With PBE, we obtain for Li3SbNi2O6 (C2/m) (67% unlike-species pairs, C2/m ordering) a theoretical band gap of 1.39 eV.

Calculations on AlInP2 (P-4m2) (+1% (001) biaxial strain) with rVV10 yield a theoretical band gap of 1.28 eV. In the lab, Al0.5In0.5P (alloy, F-43m) shows a smallest direct gap of 2.61 eV (film, 6e+17 carriers per cm³, p-type cladding layer in laser structure, photoreflectance).